First-principles data

Within transition-state theory on ωB97M-V//r2SCAN+rVV10, the reaction Mo(CO)6 → Mo(CO)5* + CO at a full inhibitor layer of butyl(dimethylamino)dimethylsilane (bound by SiMe2(nBu)(NMe2) + H* → SiC6H15* + C2H7N; 2.1 per nm²), less one molecule per cell, on a-SiO2 (4.1 OH/nm²) (1.45 nm² surface unit cell, gas-phase pressure of 10 Pa) (remark: not checked against measurements; one patch of a glass that a learned potential made; the slab has a lower form; with estimated vibrations) is found to have a Arrhenius activation energy of the reaction from the adsorbed state (250 °C) of 1.27 eV, a log10 of the rate constant of the reaction from the adsorbed state in s⁻¹ (250 °C) of 0.0, a log10 of the reverse rate constant in s⁻¹ (250 °C) of 7.1, a Arrhenius activation energy of desorption of the gaseous product (250 °C) of 0.13 eV, a log10 of the rate constant of desorption of the gaseous product in s⁻¹ (250 °C) of 12.3 and a log10 of the reaction probability per collision (250 °C) of -11.7.